r2SCAN + one-dimensional multiphonon theory with HSE06 coupling run on monoclinic hafnia (P2_1/c, No. 14), point defect W_{Hf}, spin state with total moment 1 μB for defect charge +1 and 2 μB for defect charge 0 (remark: other routes probably dominate; such values missed their lab check badly, and real capture can be far faster) finished: direct multiphonon electron capture cross-section at 300 K, charge state +1 = 9.5e-17 cm²